Ni20Sn3B6 (space group Fm-3m), (110) surface, no spin by RPBE => WF 4.59 eV